gaseous MoHF3 (name: trifluorohydridomolybdenum) was studied in binary-encounter-Bethe (BEB) theory on G0W0 levels//ωB97X-D3(BJ) (remark: not checked against measurements), where its electron-impact ionization rate coefficient (Maxwellian electrons, kT = 2 eV) equals 1e-16 m³/s, its electron-impact ionization rate coefficient (Maxwellian electrons, kT = 3 eV) equals 9.7e-16 m³/s, its electron-impact ionization rate coefficient (Maxwellian electrons, kT = 5 eV) equals 7.5e-15 m³/s and its electron-impact ionization rate coefficient (Maxwellian electrons, kT = 10 eV) equals 4.6e-14 m³/s. Within binary-encounter-Bethe (BEB) theory on G0W0 levels//ωB97X-D3(BJ), gaseous InMe(NEt2) (name: (diethylamido)(methyl)indium) (remark: not checked against measurements) is found to have an electron-impact ionization rate coefficient (Maxwellian electrons, kT = 2 eV) of 1.2e-15 m³/s, an electron-impact ionization rate coefficient (Maxwellian electrons, kT = 3 eV) of 7e-15 m³/s, an electron-impact ionization rate coefficient (Maxwellian electrons, kT = 5 eV) of 3.7e-14 m³/s and an electron-impact ionization rate coefficient (Maxwellian electrons, kT = 10 eV) of 1.7e-13 m³/s. gaseous LaF2 (name: lanthanum difluoride) was studied in binary-encounter-Bethe (BEB) theory on G0W0 levels//ωB97X-D3(BJ) (remark: not checked against measurements), where its electron-impact ionization rate coefficient (Maxwellian electrons, kT = 2 eV) equals 2e-15 m³/s, its electron-impact ionization rate coefficient (Maxwellian electrons, kT = 3 eV) equals 7.1e-15 m³/s, its electron-impact ionization rate coefficient (Maxwellian electrons, kT = 5 eV) equals 2.4e-14 m³/s and its electron-impact ionization rate coefficient (Maxwellian electrons, kT = 10 eV) equals 7.7e-14 m³/s. gaseous 4-NCC6H4NH2 (name: 4-aminobenzonitrile) was studied in binary-encounter-Bethe (BEB) theory on G0W0 levels//ωB97X-D3(BJ) (remark: not checked against measurements), where its electron-impact ionization rate coefficient (Maxwellian electrons, kT = 2 eV) equals 5.6e-16 m³/s, its electron-impact ionization rate coefficient (Maxwellian electrons, kT = 3 eV) equals 4.1e-15 m³/s, its electron-impact ionization rate coefficient (Maxwellian electrons, kT = 5 eV) equals 2.5e-14 m³/s and its electron-impact ionization rate coefficient (Maxwellian electrons, kT = 10 eV) equals 1.3e-13 m³/s. Within binary-encounter-Bethe (BEB) theory on G0W0 levels//ωB97X-D3(BJ), gaseous Rh(chd) (name: (1,3-cyclohexadiene)rhodium) (remark: not checked against measurements) is found to have an electron-impact ionization rate coefficient (Maxwellian electrons, kT = 2 eV) of 2.6e-15 m³/s, an electron-impact ionization rate coefficient (Maxwellian electrons, kT = 3 eV) of 1.3e-14 m³/s, an electron-impact ionization rate coefficient (Maxwellian electrons, kT = 5 eV) of 5.5e-14 m³/s and an electron-impact ionization rate coefficient (Maxwellian electrons, kT = 10 eV) of 2.2e-13 m³/s. gaseous Nb(SiMe3)F4 (name: tetrafluoro(trimethylsilyl)niobium) was studied in binary-encounter-Bethe (BEB) theory on G0W0 levels//ωB97X-D3(BJ) (remark: not checked against measurements), where its electron-impact ionization rate coefficient (Maxwellian electrons, kT = 2 eV) equals 3.2e-16 m³/s, its electron-impact ionization rate coefficient (Maxwellian electrons, kT = 3 eV) equals 2.9e-15 m³/s, its electron-impact ionization rate coefficient (Maxwellian electrons, kT = 5 eV) equals 2.2e-14 m³/s and its electron-impact ionization rate coefficient (Maxwellian electrons, kT = 10 eV) equals 1.3e-13 m³/s. gaseous SiH3Et (name: ethylsilane) was studied in binary-encounter-Bethe (BEB) theory on G0W0 levels//ωB97X-D3(BJ) (remark: not checked against measurements), where its electron-impact ionization rate coefficient (Maxwellian electrons, kT = 2 eV) equals 1.7e-16 m³/s, its electron-impact ionization rate coefficient (Maxwellian electrons, kT = 3 eV) equals 1.7e-15 m³/s, its electron-impact ionization rate coefficient (Maxwellian electrons, kT = 5 eV) equals 1.3e-14 m³/s and its electron-impact ionization rate coefficient (Maxwellian electrons, kT = 10 eV) equals 7.4e-14 m³/s. gaseous RuCpEt (name: (cyclopentadienyl)(ethyl)ruthenium) was studied in binary-encounter-Bethe (BEB) theory on G0W0 levels//ωB97X-D3(BJ) (remark: not checked against measurements), where its electron-impact ionization rate coefficient (Maxwellian electrons, kT = 2 eV) equals 2.2e-15 m³/s, its electron-impact ionization rate coefficient (Maxwellian electrons, kT = 3 eV) equals 1.2e-14 m³/s, its electron-impact ionization rate coefficient (Maxwellian electrons, kT = 5 eV) equals 5.4e-14 m³/s and its electron-impact ionization rate coefficient (Maxwellian electrons, kT = 10 eV) equals 2.2e-13 m³/s. gaseous Y(NCO)3 (name: tris(isocyanato)yttrium) was studied in binary-encounter-Bethe (BEB) theory on Hartree-Fock orbitals with an ωB97M-V threshold (remark: not checked against measurements), where its electron-impact ionization rate coefficient (Maxwellian electrons, kT = 2 eV) equals 1.8e-16 m³/s, its electron-impact ionization rate coefficient (Maxwellian electrons, kT = 3 eV) equals 1.8e-15 m³/s, its electron-impact ionization rate coefficient (Maxwellian electrons, kT = 5 eV) equals 1.4e-14 m³/s and its electron-impact ionization rate coefficient (Maxwellian electrons, kT = 10 eV) equals 8.4e-14 m³/s. gaseous WCl5(PMe3) (name: pentachloro(trimethylphosphine)tungsten) was studied in binary-encounter-Bethe (BEB) theory on G0W0 levels//ωB97X-D3(BJ) (remark: not checked against measurements), where its electron-impact ionization rate coefficient (Maxwellian electrons, kT = 2 eV) equals 9.7e-16 m³/s, its electron-impact ionization rate coefficient (Maxwellian electrons, kT = 3 eV) equals 8e-15 m³/s, its electron-impact ionization rate coefficient (Maxwellian electrons, kT = 5 eV) equals 5.2e-14 m³/s and its electron-impact ionization rate coefficient (Maxwellian electrons, kT = 10 eV) equals 2.7e-13 m³/s. gaseous Fe(dmbd)(CO)2 (name: dicarbonyl(2,3-dimethylbutadiene)iron) was studied in binary-encounter-Bethe (BEB) theory on G0W0 levels//ωB97X-D3(BJ) (remark: not checked against measurements; a ground state's spin is unsure), where its electron-impact ionization rate coefficient (Maxwellian electrons, kT = 2 eV) equals 1.1e-15 m³/s, its electron-impact ionization rate coefficient (Maxwellian electrons, kT = 3 eV) equals 6.4e-15 m³/s, its electron-impact ionization rate coefficient (Maxwellian electrons, kT = 5 eV) equals 3.6e-14 m³/s and its electron-impact ionization rate coefficient (Maxwellian electrons, kT = 10 eV) equals 1.8e-13 m³/s. Within binary-encounter-Bethe (BEB) theory on Hartree-Fock orbitals with an ωB97M-V threshold, gaseous SeCl(NiPr2) (name: chloro(diisopropylamido)selenium) (remark: not checked against measurements) is found to have an electron-impact ionization rate coefficient (Maxwellian electrons, kT = 2 eV) of 6.6e-16 m³/s, an electron-impact ionization rate coefficient (Maxwellian electrons, kT = 3 eV) of 4.9e-15 m³/s, an electron-impact ionization rate coefficient (Maxwellian electrons, kT = 5 eV) of 3.1e-14 m³/s and an electron-impact ionization rate coefficient (Maxwellian electrons, kT = 10 eV) of 1.7e-13 m³/s. Within binary-encounter-Bethe (BEB) theory on G0W0 levels//ωB97X-D3(BJ), gaseous GeCl(OEt) (name: chloro(ethoxo)germanium) (remark: not checked against measurements) is found to have an electron-impact ionization rate coefficient (Maxwellian electrons, kT = 2 eV) of 3.1e-16 m³/s, an electron-impact ionization rate coefficient (Maxwellian electrons, kT = 3 eV) of 2.8e-15 m³/s, an electron-impact ionization rate coefficient (Maxwellian electrons, kT = 5 eV) of 1.9e-14 m³/s and an electron-impact ionization rate coefficient (Maxwellian electrons, kT = 10 eV) of 1e-13 m³/s. gaseous AuMe (name: methylgold) was studied in binary-encounter-Bethe (BEB) theory on G0W0 levels//ωB97X-D3(BJ) (remark: not checked against measurements), where its electron-impact ionization rate coefficient (Maxwellian electrons, kT = 2 eV) equals 3.9e-16 m³/s, its electron-impact ionization rate coefficient (Maxwellian electrons, kT = 3 eV) equals 2.9e-15 m³/s, its electron-impact ionization rate coefficient (Maxwellian electrons, kT = 5 eV) equals 1.7e-14 m³/s and its electron-impact ionization rate coefficient (Maxwellian electrons, kT = 10 eV) equals 8.1e-14 m³/s. gaseous ReO2F2 (name: difluorodioxorhenium) was studied in binary-encounter-Bethe (BEB) theory on G0W0 levels//ωB97X-D3(BJ) (remark: not checked against measurements), where its electron-impact ionization rate coefficient (Maxwellian electrons, kT = 2 eV) equals 6.6e-17 m³/s, its electron-impact ionization rate coefficient (Maxwellian electrons, kT = 3 eV) equals 7.5e-16 m³/s, its electron-impact ionization rate coefficient (Maxwellian electrons, kT = 5 eV) equals 6.8e-15 m³/s and its electron-impact ionization rate coefficient (Maxwellian electrons, kT = 10 eV) equals 4.6e-14 m³/s. Within binary-encounter-Bethe (BEB) theory on G0W0 levels//ωB97X-D3(BJ), gaseous PPhCl2 (name: dichloro(phenyl)phosphine) (remark: not checked against measurements) is found to have an electron-impact ionization rate coefficient (Maxwellian electrons, kT = 2 eV) of 6.8e-16 m³/s, an electron-impact ionization rate coefficient (Maxwellian electrons, kT = 3 eV) of 5.4e-15 m³/s, an electron-impact ionization rate coefficient (Maxwellian electrons, kT = 5 eV) of 3.4e-14 m³/s and an electron-impact ionization rate coefficient (Maxwellian electrons, kT = 10 eV) of 1.7e-13 m³/s. gaseous Rh(OAc)2 (name: bis(acetato)rhodium) was studied in binary-encounter-Bethe (BEB) theory on G0W0 levels//ωB97X-D3(BJ) (remark: not checked against measurements), where its electron-impact ionization rate coefficient (Maxwellian electrons, kT = 2 eV) equals 4.7e-16 m³/s, its electron-impact ionization rate coefficient (Maxwellian electrons, kT = 3 eV) equals 3.8e-15 m³/s, its electron-impact ionization rate coefficient (Maxwellian electrons, kT = 5 eV) equals 2.6e-14 m³/s and its electron-impact ionization rate coefficient (Maxwellian electrons, kT = 10 eV) equals 1.4e-13 m³/s. Within binary-encounter-Bethe (BEB) theory on G0W0 levels//ωB97X-D3(BJ), gaseous TaCl3(OMe) (name: trichloro(methoxo)tantalum) (remark: not checked against measurements) is found to have an electron-impact ionization rate coefficient (Maxwellian electrons, kT = 2 eV) of 6.2e-16 m³/s, an electron-impact ionization rate coefficient (Maxwellian electrons, kT = 3 eV) of 4.4e-15 m³/s, an electron-impact ionization rate coefficient (Maxwellian electrons, kT = 5 eV) of 2.8e-14 m³/s and an electron-impact ionization rate coefficient (Maxwellian electrons, kT = 10 eV) of 1.4e-13 m³/s. gaseous In(NMe2) (name: (dimethylamido)indium) was studied in binary-encounter-Bethe (BEB) theory on G0W0 levels//ωB97X-D3(BJ) (remark: not checked against measurements), where its electron-impact ionization rate coefficient (Maxwellian electrons, kT = 2 eV) equals 9.1e-16 m³/s, its electron-impact ionization rate coefficient (Maxwellian electrons, kT = 3 eV) equals 5.1e-15 m³/s, its electron-impact ionization rate coefficient (Maxwellian electrons, kT = 5 eV) equals 2.5e-14 m³/s and its electron-impact ionization rate coefficient (Maxwellian electrons, kT = 10 eV) equals 1.1e-13 m³/s. Within binary-encounter-Bethe (BEB) theory on Hartree-Fock orbitals with an ωB97M-V threshold, gaseous FeCl(CO)4 (name: tetracarbonylchloroiron) (remark: not checked against measurements) is found to have an electron-impact ionization rate coefficient (Maxwellian electrons, kT = 2 eV) of 3.5e-16 m³/s and an electron-impact ionization rate coefficient (Maxwellian electrons, kT = 3 eV) of 2.5e-15 m³/s. gaseous TaCl(OH) (name: chloro(hydroxo)tantalum) was studied in binary-encounter-Bethe (BEB) theory on G0W0 levels//ωB97X-D3(BJ) (remark: not checked against measurements; a ground state's spin is unsure), where its electron-impact ionization rate coefficient (Maxwellian electrons, kT = 2 eV) equals 9.3e-16 m³/s, its electron-impact ionization rate coefficient (Maxwellian electrons, kT = 3 eV) equals 5.1e-15 m³/s, its electron-impact ionization rate coefficient (Maxwellian electrons, kT = 5 eV) equals 2.4e-14 m³/s and its electron-impact ionization rate coefficient (Maxwellian electrons, kT = 10 eV) equals 1e-13 m³/s. Within binary-encounter-Bethe (BEB) theory on G0W0 levels//ωB97X-D3(BJ), gaseous Sn(SiH3) (name: (silyl)tin) (remark: not checked against measurements) is found to have an electron-impact ionization rate coefficient (Maxwellian electrons, kT = 2 eV) of 1.3e-15 m³/s, an electron-impact ionization rate coefficient (Maxwellian electrons, kT = 3 eV) of 6.7e-15 m³/s, an electron-impact ionization rate coefficient (Maxwellian electrons, kT = 5 eV) of 2.9e-14 m³/s and an electron-impact ionization rate coefficient (Maxwellian electrons, kT = 10 eV) of 1.1e-13 m³/s. Within binary-encounter-Bethe (BEB) theory on G0W0 levels//ωB97X-D3(BJ), gaseous HfCp2F (name: bis(cyclopentadienyl)fluorohafnium) (remark: not checked against measurements) is found to have an electron-impact ionization rate coefficient (Maxwellian electrons, kT = 2 eV) of 2.2e-15 m³/s, an electron-impact ionization rate coefficient (Maxwellian electrons, kT = 3 eV) of 1.1e-14 m³/s, an electron-impact ionization rate coefficient (Maxwellian electrons, kT = 5 eV) of 5.3e-14 m³/s and an electron-impact ionization rate coefficient (Maxwellian electrons, kT = 10 eV) of 2.3e-13 m³/s. gaseous HfF (name: hafnium monofluoride) was studied in binary-encounter-Bethe (BEB) theory on Hartree-Fock orbitals with an ωB97M-V threshold (remark: not checked against measurements; its ionization threshold is unsure), where its electron-impact ionization rate coefficient (Maxwellian electrons, kT = 2 eV) equals 1.5e-15 m³/s, its electron-impact ionization rate coefficient (Maxwellian electrons, kT = 3 eV) equals 6.6e-15 m³/s and its electron-impact ionization rate coefficient (Maxwellian electrons, kT = 5 eV) equals 2.5e-14 m³/s.